Simulation summary

Task: estimate the r²SCAN result for the bound S–vacancy pair, with the vacancy on the Ta site, in TaN in No. 189 (lowest-energy Ta site, S coordinated by 1 Ta and 3 N).
Answer: S vibrational energy ħω (lowest of three modes, frozen host lattice) 21 meV, intermediate ħω of the three localized S modes in a rigid host lattice 21 meV and highest vibrational mode energy ħω of S (host atoms fixed) 48 meV